Calculated properties

r2SCAN ΔSCF on r2SCAN+rVV10 geometries predicts that a Si atom (bonded to 4 Br) of intact adsorbed SiBr4 on bare NiSi(010), in the setting Pnma, whose b is the shortest axis (coverage 0.89 per nm²) (remark: its lab check passed, but had no case like this; the thin slab distorts; the surface is metastable, as it has a lower form; at best metastable, as a reacted form is lower) has a BE(Si 2p3/2) relative to the Fermi edge with single-line experimental calibration of 102.75 eV, a Si 2p3/2 relative binding energy (substrate line set to zero) of 3.18 eV, an initial-state part of BE(Si 2p3/2) − BE(substrate Si 2p3/2) of 3.08 eV and a final-state (screening) contribution to the Si 2p3/2 binding energy shift from the substrate line of 0.10 eV. ωB97M-V//ωB97X-D3(BJ) predicts that gaseous CFBr (name: bromofluoromethylene) has a vertical ionization energy of 10.55 eV and an adiabatic ionization potential of 9.84 eV. harmonic transition-state theory on RPBE//rev-vdW-DF2 predicts that the Al–I scission reaction Al(C5H7O2)I2* → Al(C5H7O2)I* + I* (C5H7O2 = acac) on Al/Ni-terminated NiAl(110) (acac: acetylacetonate) has a log10 of the backward rate constant in site⁻¹ s⁻¹ at 300 °C and unit coverages of -7.3 and a log10 of the fraction of gas-phase collisions with the surface that lead to reaction at 300 °C of -22.2. r2SCAN+rVV10 predicts that Hf$_{0.5}$Zr$_{0.5}$O$_2$:(Y,Ta) in the polar Pca2₁ phase, on 3.12% and 3.12% of cation sites respectively (zero stress, single Hf$_{15}$Zr$_{15}$YTaO$_{64}$ SQS, single domain, axis 1 ∥ long axis, axis 3 ∥ P (fluorite reference)) (remark: not checked against measurements) has an elastic tensor component C$_{44}$ of 92 GPa, an elastic tensor component C$_{55}$ of 93 GPa and an elastic tensor component C$_{66}$ of 132 GPa. r2SCAN+rVV10 predicts that a free-standing (110) slab of polar orthorhombic (Pca21) Hf$_{0.5}$Zr$_{0.5}$O$_2$ with 8 cation layers (polar c axis, alternating Hf and Zr planes, 3 O adsorbed as peroxide on each surface per 37 Å² cell) (remark: not checked against measurements) has a tensile (+) or compressive (−) surface stress along the cell's 5.06 Å axis of -3.05 N/m, a surface stress in the in-plane direction orthogonal to the 5.06 Å edge of the surface cell (positive values tensile) of -0.05 N/m and an absolute shear surface stress along the 5.06 Å lattice vector of 0.40 N/m. r2SCAN on HSE06 geometries gives cobalt on a lattice site in diamond cubic Si (charge 0, spin 1/2, about C3v symmetry, nucleus: Si with 4 Si at 2.34 to 2.36 Å, 3.91 Å from the atom with the most spin, mean of 3 alike) (remark: not fully relaxed; may be spin-contaminated; the isotropic part lacks core polarization) a ²⁹Si a$_{iso}$ of -23.3 MHz and a b(²⁹Si) (A∥ = a + 2b) of -3.78 MHz. RPBE predicts that hcp Ru (10$\bar{1}$2)[1$\bar{2}$10] symmetric tilt grain boundary containing Zr (1 solute atom per 0.69 nm²) (remark: only its sign in r2SCAN was checked against measurements) has a Δ(2γ_int) per solute atom in the Rice-Wang model, solute at its most stable site on either fracture surface (negative = embrittling) of -0.39 eV. detailed balance with unit sticking on r2SCAN+rVV10//rev-vdW-DF2 gives C2H6 adsorbed on Ir(211) (remark: the same calculation in rev-vdW-DF2 missed its lab check on binding energies) a log10 k$_{des}$ (s⁻¹) at 200 °C of 8.7, a log10 k$_{des}$ (s⁻¹) at 300 °C of 9.7 and a log10 k$_{des}$ (s⁻¹) at 400 °C of 10.4.